Task: estimate the HSE06 on r2SCAN geometries result for a Ga atom (bonded to 4 O; 3.91 Å from the defect) at an O vacancy (charge 0; the missing O was bonded to 1 In and 2 Ga; nearest metals In at 1.2 Å, Ga at 1.6 Å, Ga at 3.2 Å, Ga at 3.3 Å and Ga at 3.4 Å) in amorphous In-Ga-Zn oxide (In:Ga:Zn = 1:4:1) (remark: such values missed their lab check; a learned potential made the glass; includes a lasting rearrangement of the glass).
Answer: quadrupole coupling C_Q of ⁷¹Ga -19.4 MHz

Q: What does LAK on r2SCAN geometries give for a Ga atom (bonded to 4 O; 3.47 Å from the defect) at an O vacancy holding one H (charge +1; as H on metal; the missing O was bonded to 3 Ga; nearest metals Ga at 1.6 Å, Ga at 2.7 Å, Ga at 3.2 Å, Ga at 3.4 Å and Zn at 3.4 Å) in amorphous Ga-Zn oxide (Ga:Zn = 2:1) (remark: such values missed their lab check; a learned potential made the glass; the sign means little, as η is near 1)?
A: The quadrupole coupling C_Q of ⁷¹Ga is 13.9 MHz.

Q: What does HSE06 on r2SCAN geometries give for a Ga atom (with a share of the trapped electrons; neighbours O at 1.90, 1.91 and 1.95 Å; nearest metal Ga at 2.50 Å; 1.36 Å from the defect) at an O vacancy (charge 0; the missing O was bonded to 3 Ga; nearest metals Ga at 1.4 Å, Ga at 1.8 Å, Ga at 2.2 Å, Ga at 3.4 Å and Ga at 3.4 Å) in amorphous InGaO_x (In/Ga = 1/5) (remark: such values missed their lab check; a learned potential made the glass)?
A: The quadrupole coupling C_Q of ⁷¹Ga is -23.8 MHz and the field-gradient asymmetry η is 0.69.

Q: What does DFT (r2SCAN) give for a Ga atom (bonded to 4 O; to 5 O without the defect; 2.34 Å from the defect) at an O vacancy (charge +2; the missing O was bonded to 4 Ga; nearest metals Ga at 2.0 Å, Ga at 2.1 Å, Ga at 2.3 Å, Ga at 2.4 Å and Ga at 3.6 Å) in amorphous GaZnO_x (Ga/Zn = 5/1) (remark: such values missed their lab check; a learned potential made the glass; the sign means little, as η is near 1)?
A: The quadrupole coupling C_Q of ⁷¹Ga is -9.4 MHz and the field-gradient asymmetry η is 0.95.

Q: What does HSE06 on r2SCAN geometries give for a Ga atom (bonded to 4 O; 2.50 Å from the defect) at interstitial H (charge -1; as a hydroxyl; nearest metals Ga at 2.5 Å, Ga at 2.6 Å, In at 2.7 Å, In at 3.2 Å and Ga at 3.2 Å) in amorphous In-Ga oxide (In:Ga = 1:2) (remark: such values missed their lab check; a learned potential made the glass; metals trap two of the electrons, and in HSE06 such forms are almost never as stable as charge +1)?
A: The quadrupole coupling C_Q of ⁷¹Ga is -19.1 MHz.

Q: What does LAK on r2SCAN geometries give for a Ga atom (bonded to 4 O at 1.82 to 1.90 Å) (the lower in coupling of 2 such) in amorphous GaZnO_x (Ga/Zn = 1/1) (pristine, quenched model 6) (remark: such values missed their lab check; a learned potential made the glass)?
A: The quadrupole coupling C_Q of ⁷¹Ga is -13.7 MHz.